Computed values

hexagonal MgCdZnO3 [P63mc] | PBEsol | calculated band gap: 0.56 eV
rhombohedral Li2Cd2PSb [R3m] | PBEsol0 | calculated band gap: 0.95 eV
trigonal GaAl2NP2 [P3m1], -1% (0001) biaxial strain | vdW-DF-C09 (remark: doubtful: the gap is so narrow that the bands may be crossed or inverted) | calculated band gap: 0.03 eV
MgCdSTe [P3m1], +0.5% uniaxial strain along [0001] | r2SCAN | calculated band gap: 1.14 eV
orthorhombic Zn2OS [Pmmn] | evGW@r2SCAN | calculated band gap: 2.66 eV [experiment: ZnO0.5S0.5 (alloy): band gap 2.6 eV (films by pulsed laser deposition and ALD)]
CaMg5Se6 [C2/m], +0.5% biaxial strain in the (100) plane | PBE0 | calculated band gap: 3.67 eV
tetragonal Ti3Ni2In [P4/mmm] | HISS | calculated band gap: 0.00 eV
tetragonal GaAl4N2P3 [I-4m2], +1.6% (001) biaxial strain | HSE06 | calculated band gap: 0.77 eV